* Ti4ScN5 in C2/m, rich: N: DFT (r2SCAN) γ (most stable face and termination, N-rich limit) 1.48 J m-2, work function Φ for the most stable facet and termination at the N-rich limit 2.57 eV
* rock-salt TiN in Fm-3m: DFT (r2SCAN) γ (most stable face and termination, N-rich limit) 1.52 J m-2, work function Φ for the most stable facet and termination at the N-rich limit 2.74 eV
* Zr5ScN6 in C2/m: DFT (r2SCAN) γ (most stable face and termination, N-rich limit) 1.51 J m-2
* ZrTaN in P4/nmm: DFT (r2SCAN) γ (most stable face and termination, N-rich limit) 1.48 J m-2, work function Φ for the most stable facet and termination at the N-rich limit 1.97 eV